First-principles data

With LAK on r2SCAN geometries, we obtain for an O atom (bonded to 2 In and 1 Zn; 3.53 Å from the defect) at an O vacancy (charge 0; the missing O was bonded to 3 In and 1 Ga; nearest metals In at 1.7 Å, In at 2.2 Å, Ga at 2.2 Å, In at 2.3 Å and Ga at 3.5 Å) in a-InGaZnO4 (remark: such values missed their lab check; a learned potential made the glass; it may ionize in a larger cell) a ¹⁷O quadrupole coupling constant (C_Q) of 4.45 MHz.